Si3H8 adsorbed on Ru/Si-terminated CsCl-type RuSi(110) precovered with 14.4 Si per nm², 0.97 nm² cell; rev-vdW-DF2 (remark: this method missed its lab check on clean surfaces); adsorption energy (negative if bound) -0.54 eV
α-cristobalite SiO₂(101) with a single-silanol density of 4.9 nm⁻², band of the Si-O stretch of OH bonded to Si (mixed with the bend of OH bonded to Si; motion of the slab's own bonds; 6 modes per cell) at the reacting site before the step O-H* + SiMe3(NEt2) → O-SiMe2(NEt2)* + CH4, cell area 1.6 nm²; rev-vdW-DF2; mean length of the stretching bonds 1.645 Å
aqueous conversion of [Co(C2H5O7P2)(H2O)3] (octahedral, quintet, ligand bound by 1 alcohol O and 2 phosphoryl O, protonated at phosphoryl O ×2) to [Co(C2H5O7P2)(H2O)3] (octahedral, singlet, ligand bound by 1 alcohol O and 2 phosphoryl O, protonated at phosphoryl O ×2), ligand, in any protonation state: 1-hydroxyethane-1,1-diphosphonate; ωB97M-V/SMD//B3LYP-D4 with 12 explicit outer waters and a learned potential's vibrations (remark: not checked against measurements; unsure by about 10 kJ/mol; a ligand is largely a radical, so the oxidation state is only formal); standard Gibbs energy change at 25 °C 1.0 kJ/mol
bare GaN(10-10), F atom (in C5HF6O2; bonded to C, and to Ga of the surface) of reacted hexafluoroacetylacetone (enol) (split into C5HF6O2 (on Ga and N) and H (on N)), coverage 1.01 per nm²; r²SCAN+rVV10 (remark: other products may be lower); bond length F-C 1.47 Å; bond length F-Ga (to the surface) 2.13 Å; height above the adsorbate-free surface's top heavy atom 1.9 Å
clean Ti(0001) surface, reacted RuO4 (split into ORu (on Ti) and 3 × O (on Ti)), surface coverage 0.84 nm⁻²; r²SCAN on r²SCAN+rVV10 geometries (remark: other products may be lower); work function with the adsorbate 4.19 eV
A-type lanthana, Mn_{La} defect, charge +1, spin 3/2, about Cs symmetry, nucleus: O with 1 Mn at 1.79 Å and 3 La at 2.55 to 2.70 Å, 1.79 Å from the atom with the most spin, mean of 2 alike; r²SCAN on HSE06 geometries (remark: this charge is never the stable one); quadrupole coupling eQVzz/h of ¹⁷O -4.39 MHz; net spin on the atom (in its Voronoi cell) 0.085 electrons
elementary step MoCl₅* + Si* ⟶ MoCl₄* + SiCl* on Si-precovered Mo(321) at 5.4 Si per nm², surface cell area 1.11 nm²; RPBE//rev-vdW-DF2 (remark: an adsorbed state may be short-lived; it may split as it lands; a lower minimum lies just before the saddle; the top lies below the separated reactants or products); activation barrier from the separately adsorbed reactants -0.03 eV
amorphous In-Ga-Zn oxide (In:Ga:Zn = 1:3:2), O atom (bonded to 2 Ga and 1 Zn at 1.83 to 1.99 Å), defect-free, quenched sample 8; r²SCAN with semicore states (remark: such values missed their lab check; a learned potential made the glass); quadrupole coupling C_Q of ¹⁷O 5.12 MHz